Within DLPNO-CCSD(T)/CBS//B3LYP-D4 plus ωB97M-V/SMD solvation, HF-induced Si–Si bond scission in the silicon model cluster SiH(SiH$_{3}$)$_{2}$–SiH$_{3}$ in the aqueous phase (3 extra explicit H2O, [etchant] = 1 M, associative alternative to the lowest pathway found) (remark: this method missed its lab check) is found to have a Gibbs free energy barrier at 25 °C (largest rise from the reactants or any preceding minimum) of 136.1 kJ/mol.
Si(CH$_{3}$)(NH$_{2}$)$_{2}$–NHSiH$_{3}$ + H$_{3}$O⁺(aq) (Si–N acid hydrolysis, SiCN cluster model) (3 additional explicit water molecules, 1 M etchant, associative mechanism) was studied in r²SCAN-D4/SMD//B3LYP-D4 (remark: this method missed its lab check; probably overstates the barrier, as another protonated group would leave first; ωB97M-V's Si-N barriers are far below those from measured etch rates), where its effective activation Gibbs energy at 25 °C (maximum rise above the lowest preceding minimum, reactants and off-path minima included) equals 60.7 kJ/mol and its common logarithm of the transition-state theory (TST) rate per bond per second in 1 molar etchant at 25 °C equals 2.2.
Within ωB97M-V/C-PCM//B3LYP-D4, bond-breaking attack by aqueous F⁻ on the Si–O bond of the Hf-silicate model cluster Si(OH)$_{3}$–OHf(OH)$_{3}$ (3 extra explicit H2O, [etchant] = 1 M, associative alternative to the lowest pathway found) (remark: this method missed its lab check; the metal has fewer neighbors than in many solids, so may react far more easily than its film; the metal may hold too few waters; forms with a further bridge, which can be much lower, were left out) is found to have a Gibbs free energy barrier at 25 °C (largest rise from the reactants or any preceding minimum) of 64.9 kJ/mol.
Si-N bond breaking in silicon nitride (modeled by the cluster Si(NH$_{2}$)$_{3}$-NH$_{2}$) by H2O with assistance from 1,2-ethanediamine in aqueous solution (3 additional explicit water molecules, 1 M etchant, associative mechanism) was studied in ωB97M-V/SMD//B3LYP-D4 (remark: this method missed its lab check; ωB97M-V's Si-N barriers are far below those from measured etch rates), where its Gibbs free energy barrier at 25 °C (largest rise from the reactants or any preceding minimum) equals 60.8 kJ/mol, its common logarithm of the transition-state theory (TST) rate per bond per second in 1 molar etchant at 25 °C equals 2.1 and its log_10 of the per-bond second-order Eyring rate constant (M⁻¹ s⁻¹) at 25 °C in the dilute limit equals 2.1.